rev-vdW-DF2 run on bare RuAl(110), ordered monolayer of the carboxylic acid C11H5F17O2 (R-COOH → RCOO* + ½ H2, R = 1H,1H,2H,2H-perfluorodecyl) (remark: not checked against measurements; r2SCAN+rVV10's magnetism here may be an artefact; a small difference, which magnifies errors) finished: reaction energy ΔEr per molecule inserted into the monolayer (from 2.28 to 2.66 molecules/nm², negative if downhill) = -2.6 eV, reaction energy ΔEr per molecule inserted into the monolayer (from 2.66 to 3.19 molecules/nm², negative if downhill) = -1.6 eV
finite-field PBEsol run on NH2/NH-terminated β-Si3N4(0001) (6.0 NH2 nm⁻², 6.0 NH nm⁻²), those unreacted N-H bonds that were held in place (15 per cell) around the step Ru(dmbd)(CO)3 → Ru(dmbd)(CO)2* + CO (dmbd = 2,3-dimethylbutadiene), lateral cell size 1.5 nm² (remark: not checked against measurements; each bond is taken as a local mode) finished: total IR intensity of their stretching modes before the reaction step (electric field normal to the surface) = 172 km/mol
LAK on r2SCAN geometries run on MgZnO2 (Pmc21) with Sb on 6.25% of the Zn sites (1.3×10²¹ cm⁻³), ordered alloy, periodic array of neutral dopants, at the undoped r2SCAN lattice, site symmetry m, no spin-orbit coupling (remark: not checked against measurements; another form is close in energy, and other methods may prefer it) finished: centroid of the Sb p resonance in the conduction band relative to E_VBM = 4.85 eV, bottom of the Sb p level in the conduction band (above the valence band edge) = 4.25 eV, highest energy of the Sb p-derived level in the conduction band, above the VBM = 5.61 eV, Sb p-level occupancy in the conduction band = 0.0 %, share on Sb of the Sb p level in the conduction band = 37 %
PBEsol ΔSCF on r2SCAN+rVV10 geometries run on hydroxylated (-111) surface of monoclinic HfO2 with 2.3 terminal and 2.3 bridging OH groups per nm², surface Hf atom (bonded to 6 O, and to F of the adsorbate; 1.6 Å below the adsorbate-free surface's top heavy atom; one of 2 alike) beside intact adsorbed TaF5, surface concentration Γ = 0.76 nm⁻² (remark: its lab check passed, but had no case like this; partly dissociated, with a bond stretched by over 18%; its calibration, in a metal, may not carry over; a bond of the surface opens; less sure for a transition metal in a compound) finished: binding energy Eb of the hafnium 4f7/2 level with respect to the vacuum level of the surface without adsorbates (calibrated to one measured line) = 21.35 eV
HISS run on C-type Y2O3, Ge(Y), Y site type: 6 × O at mean 2.28 Å, spin polarization 0 μB at q = -1 and 1 μB at q = -2, metastable minimum used for q = -1 (remark: this method missed its lab check) finished: charge-state transition level (1−/2−) referenced to the VBM = 5.55 eV, charge-state transition level (1−/2−) under the CBM = 0.87 eV
binary-encounter-Bethe (BEB) theory on Hartree-Fock orbitals with an ωB97M-V threshold run on gaseous Mg(SiMe3)Cl, name: chloro(trimethylsilyl)magnesium (remark: not checked against measurements) finished: 70 eV total electron ionisation (EI) cross-section = 18.2 Å², 100 eV total electron ionisation (EI) cross-section = 17.2 Å², 200 eV total electron ionisation (EI) cross-section = 13.1 Å², 500 eV total electron ionisation (EI) cross-section = 7.39 Å², 1000 eV total electron ionisation (EI) cross-section = 4.41 Å²
r2SCAN+rVV10//rev-vdW-DF2 run on the reaction Cu(hfac)2(g) + HCOOH(g) → Cu(s) + 2 Hhfac(g) + CO2(g), Hhfac: hexafluoroacetylacetone (enol), hfac: hexafluoroacetylacetonate (remark: this method missed its lab check, putting depositions too far uphill) finished: reaction energy (electronic) = -0.72 eV, reaction Gibbs energy at 200 °C with all gaseous species at partial pressures of 1 bar = -1.57 eV, reaction Gibbs energy at 300 °C with all gaseous species at partial pressures of 1 bar = -1.73 eV, reaction Gibbs energy at 400 °C with all gaseous species at partial pressures of 1 bar = -1.89 eV
r2SCAN+rVV10 run on Si(100)-(2×1):Cl with one Cl per dimer atom, etch step Cl2(g) → Cl (on a further Si) + Cl (on a further Si and its neighbour Si), with the surface's Si-Si parted (the first reaction of Cl2 near the C-Si dimer bond of (*Si)2(*SiCl)CCl; C in place of the reacting Si atom), periodic slab with a lateral area of 1.18 nm² (remark: not checked against measurements) finished: reactant adsorption energy (negative if bound) = -0.19 eV, product energy relative to the separated reactants = -1.44 eV
RPBE//r2SCAN+rVV10 run on amorphous InGaZnO4 surface with 6.9 OH groups per square nanometer, reaction O-H* + O-TiCl3* → (O)2TiCl2* + HCl (later ligand exchange; following O-H* + TiCl4 → O-TiCl3* + HCl; the grafted Ti is bonded to one O and one OH of the surface), periodic cell with a 1.16 nm² cross section (remark: r2SCAN+rVV10 missed its lab check on barriers; one patch of a glass that a learned potential made) finished: Ea = 0.18 eV, transition-state energy relative to the adsorbed products = 0.39 eV, overall energy barrier including desorption (largest rise from any state to a subsequent one) = 0.18 eV
TASK on r2SCAN+rVV10 geometries run on 2H-WS2 (P63/mmc) with C on 2.08% of the S sites (7.7×10²⁰ cm⁻³), bulk layered crystal, periodic array of neutral dopants, at the undoped r2SCAN+rVV10 lattice, no spin-orbit coupling (remark: not checked against measurements; the valence band edge is ill-defined) finished: ΔE on doping of the lowest split VBM level = -0.274 eV, lowest-sublevel spectral weight of the split valence band edge Ev = 62 %, ΔE on doping of the 2nd-lowest split VBM level = 0.538 eV, spectral weight carried by the second-lowest component of the split valence band maximum = 34 %
PBEsol on r2SCAN geometries run on interstitial Rh in amorphous Zn2SiO4, net charge -1, Fermi energy at midgap, cell average over ground-state sites (remark: not checked against measurements; a learned potential made the glass; the glass settled further in some cells) finished: formation energy in the Rh-rich limit (bulk Rh reference) = 3.67 eV, E_sol vs. isolated Rh atom = -3.00 eV
ωB97M-V/C-PCM//B3LYP-D4 run on H3O⁺-assisted cleavage of the Si–N bond of Si(NHSiH3)2F-NHSiH3 (a Si3N4 model cluster) by HF in water, with 3 extra waters treated explicitly, 1 mol L⁻¹ preassembled etchant, via an associative path other than the lowest path identified (remark: this method missed its lab check; the vibrations don't confirm a saddle; ωB97M-V's Si-N barriers are far below those from measured etch rates) finished: Gibbs energy of activation at 25 °C taken as the largest increase from the reactants or any preceding minimum = 46.2 kJ mol⁻¹
r2SCAN meta-GGA run on an extra Sb atom in amorphous Ru46W28N26, relaxed from the largest voids, mean over sites (remark: not checked against measurements; a learned potential made the glass; an estimate, as the glass settled further at some sites) finished: formation energy in the Sb-rich limit (bulk Sb reference) = 0.87 eV
transition-state theory on RPBE//r2SCAN+rVV10 run on otherwise clean Si0.5Ge0.5(001)(2×1) of an unrelaxed epilayer lattice-locked to silicon, −2.0% biaxial strain, reaction Si2H5* → SiH2* + SiH3* (decomposition of an adsorbed fragment; the group's SiH3 moves to a surface Si atom that is two bonds from its site, and its Si atom bonds to a surface Ge atom that is two bonds from its site) at the two atoms of one dimer (Si-Si2H5 and Si-H), 2.36 nm² slab cell (remark: r2SCAN+rVV10 missed its lab check on barriers; a lower path may exist; one random arrangement of the alloy; the reference surface isn't in its lowest form; this method's largest rise lies between other states) finished: base-10 logarithm of the rate constant (s⁻¹) at 400 °C, with the start of the path as the reference state = -0.1, base-10 logarithm of the rate constant (s⁻¹) at 600 °C, with the start of the path as the reference state = 3.0, base-10 logarithm of the rate constant (s⁻¹) at 800 °C, with the start of the path as the reference state = 5.0, base-10 logarithm of the rate constant (s⁻¹) at 1000 °C, with the start of the path as the reference state = 6.3
ωB97X-D3(BJ) run on protolytic elimination of HCl from MoCl4 + PH3 to form Mo(PH2)Cl3 in the gas phase finished: entropy of reaction at 298 K and 1 bar = 14.4 J/(mol K), ΔZPE of reaction = -3.4 kJ mol⁻¹
rev-vdW-DF2 run on NH2 on the (111) surface of rhodium precovered with 11.9 fluorine atoms per nm², simulation cell of 1.01 nm² in the surface plane (remark: the layer rearranges into a higher form than its reference, and a lower one may exist) finished: closest N(ads)–Rh(surf) contact = 1.99 angstrom, intramolecular N–H bond length of the adsorbed species = 1.04 angstrom
BEEF-vdW on rescaled rev-vdW-DF2 geometries run on outward hopping of H atoms at the CoSi2(110) surface with Co/Si termination, 1.2 H atoms/nm², from the lowest-energy site at a depth of 2.15–4.3 Å to the lowest-energy site within 2.15 Å below the surface (remark: not checked against measurements; not the effective barrier, as the route passes a lower minimum that would trap the atom) finished: energy of the saddle point relative to the starting site, without zero-point energy = 0.20 eV
HSE06 on r2SCAN geometries run on amorphous Ga-Zn oxide (Ga:Zn = 2:1), Ga atom (bonded to 5 O; 2.27 Å from the defect) at interstitial H (charge +1; as a hydroxyl; nearest metals Ga at 2.3 Å, Zn at 2.6 Å, Zn at 2.6 Å, Ga at 3.0 Å and Zn at 3.3 Å) (remark: such values missed their lab check; a learned potential made the glass) finished: C_Q(⁷¹Ga) = 12.2 MHz
PBE0-D3(BJ)//ωB97X-D3(BJ) run on gas-phase abstraction from Ta(CH3)3Cl2 by CH3 to form Ta(CH2)(CH3)2Cl2 and CH4 (remark: the same calculation in ωB97M-V missed its lab check on activation energies) finished: activation enthalpy at 298 K relative to the separated reactants on the doublet surface = 23.6 kJ mol⁻¹
HSE06 hybrid DFT run on nitrogen dangling-bond site (2 Ga + 1 Al back bonds) with extra F near the interface that Al2O3 forms with the (0001) surface of Al0.25Ga0.75N, interface 2 (Al2O3 on N-polar Al0.25Ga0.75N(000-1)), 1.3 Å into the Al0.25Ga0.75N (remark: one site in one model) finished: integrated spin density in charge state 0 = 0.00 μB, nearest-neighbor distance of the F atom, to N, charge state 0 = 1.443 angstrom, IAO atomic charge of F for the defect in charge state 0 = -0.20 e
ωB97M-V//ωB97X-D3(BJ) run on gas-phase dissociation MnCp(CO)2(OH2)⁺ → Mn(CO)2(OH2) + Cp⁺ (remark: not checked against measurements; the double hybrid and the other functionals disagree; spin-contaminated) finished: dissociation energy D_0 = 6.02 eV
r2SCAN+rVV10 run on slab of Pca2_1 Hf0.5Zr0.5O2(111) in contact on both sides with the (111) surface of short-circuited iridium electrodes, film thickness 10 cation planes, chemically ordered alloy, face-centered cubic iridium strained in-plane to match the film, atomically sharp interfaces, single-domain state, P measured from cubic fluorite (remark: this method missed its lab check; includes any change in the interface's bonding) finished: change in electron Schottky barrier height on polarization reversal (P away from minus toward the electrode) = -0.15 eV, λ_eff = -0.020 angstrom
r2SCAN meta-GGA run on Ga-Zn-O in the amorphous phase (Ga:Zn at. ratio 5:1), Ga atom (bonded to 5 O; 3.07 Å from the defect) at interstitial H (charge +1; as a hydroxyl; nearest metals Ga at 2.4 Å, Ga at 2.4 Å, Ga at 2.8 Å, Ga at 3.0 Å and Ga at 3.1 Å) (remark: not checked against measurements; a learned potential made the glass; without the cell's charged background, about 0.2 eV higher per unit of positive charge; with the core hole its sign may differ) finished: initial-state Ga 1s core-level binding energy shift relative to the Ga average in the defect-free film = 0.08 eV, initial-state Ga 1s core-level binding energy shift relative to the same atom in the defect-free structure = 0.24 eV
HSE06 hybrid DFT run on non-crystalline Al2O3 layer over a non-crystalline In3GaZn2O8 underlayer, Ga atom (bonded to 4 O at 1.85 to 1.92 Å; 4.8 Å from the defect's centre; 1.2 Å into the amorphous In3GaZn2O8 from the interface) at an O vacancy with added H (charge +3; 1.2 Å into the amorphous In3GaZn2O8 from the interface) in a stack (remark: one small model of the interface; includes a wider rearrangement of the stack; atoms move off their sites; the passivant doesn't stay bonded at the defect) finished: net charge on Ga from ground-state IAO population analysis = 1.05 e
TASK run on substitutional N on an O site near the amorphous Al2O3/amorphous InGa3Zn2O8 interface, at a depth of 1.2 Å in amorphous Al2O3 from interface 1, with 2 Al and 1 Ga nearest neighbors (remark: one site in one model; the glass itself may hold the carrier; not converged with the cell's size; the same calculation in HSE06 missed its lab check) finished: ε(+1/0) − E_VBM, a-InGa3Zn2O8 = 0.62 eV
r2SCAN meta-GGA run on amorphous In-Ga oxide (In:Ga = 2:1), O atom (bonded to 3 In and 1 Ga at 1.86 to 2.39 Å), defect-free, quenched sample 8 (remark: such values missed their lab check; a learned potential made the glass) finished: electric quadrupole coupling constant C_Q of the O-17 nucleus = 3.72 MHz, EFG asymmetry parameter η = 0.48
HSE06 hybrid DFT run on vacant O site with 2 additional H near the a-HfO2/a-SiO2 interface (model #2), 1.0 Å into the a-HfO2 from interface 1 (remark: one site in one model) finished: integrated spin density in charge state +1 = 1 μB, Hirshfeld spin moment of the Hf atom carrying the most spin, charge state +1 = 0.42 μB
r2SCAN+rVV10 run on α-cristobalite SiO2(101) with 4.9 single silanols per nm², band of the O-H stretch of hydrogen-bonded OH bonded to Si (one mode per cell) at the reacting site before the step O-Ru(EtCp)* + N2H4 → O-Ru(NHNH2)* + EtCpH (earlier: Ru(EtCp)(dmpd) binds at O-H and loses dmpd as Hdmpd; dmpd = 2,4-dimethylpentadienyl), 1.6 nm² cell finished: average interatomic distance in the bonds that stretch = 0.977 angstrom, interatomic force constant along the bond axis, from the Cartesian Hessian = 43.2 eV/Å², H···O hydrogen-bond length = 2.08 angstrom
DFT (PBEsol) run on Co [P63/mmc, No. 194], relaxed (0001)[1-100] shear, constant hydrostatic P = 8 GPa, stress and strain measured from the pressurized state finished: volumetric strain at a shear strain of 14% = 0.9 %
optB88-vdW on rev-vdW-DF2 geometries run on clean rutile SnO2(110), ordered monolayer of the phosphonic acid C11H26NO3P (R-PO(OH)2 → RPO3H* + H*, R = 11-aminoundecyl, H* on a surface anion), grafting density 2.33 molecules/nm², 1 per simulation cell (remark: this kind of calculation missed its lab check; sensitive to the slab's thickness; such changes were mostly too negative; protons moved, so the layer isn't quite the equation's product; may be far off, as the layer closes the slab's gap) finished: vacuum level shift ΔE_vac on coating, excluding band bending = -1.41 eV
HSE06 hybrid DFT run on 2H-MoSe2, Ar(i), Δμi = 0 for all elements, relative to the elemental phases (remark: a lower state may be missing; not checked against measurements) finished: defect formation energy E^f for a mid-gap Fermi level = 3.71 eV, equilibrium charge state for a mid-gap Fermi level = 0.00 e, defect formation energy of the 0 charge state for EF at the valence band edge = 3.71 eV
LAK on r2SCAN geometries run on amorphous mixed oxide of indium, gallium and zinc in the atomic proportions 5:1:3, O atom (bonded to 3 In and 1 Zn; 2.70 Å from the defect) at an O vacancy holding one H (charge -1; as H on metal; the missing O was bonded to 3 In and 1 Zn; nearest metals In at 1.6 Å, In at 2.0 Å, Zn at 2.1 Å, In at 2.7 Å and In at 3.4 Å) (remark: such values missed their lab check; a learned potential made the glass; it may ionize in a larger cell; metals trap two of the electrons, and in HSE06 such forms are almost never as stable as charge +1; the sign means little, as η is near 1) finished: electric quadrupole coupling constant C_Q of the O-17 nucleus = 2.41 MHz